Calculated properties

[r2SCAN] KCuCrSe2S (space group P2_1/m): energy of formation = -0.87 eV/atom
[r2SCAN+U] NaMn3(HPO4)2(PO4) (space group C2/c): energy of formation = -2.28 eV/atom
[r2SCAN] BaRh5Si3 (space group Cmcm): energy of formation = -0.74 eV/atom
[r2SCAN] Pd4Au2Bi3 (space group C2/m): energy of formation = -0.15 eV/atom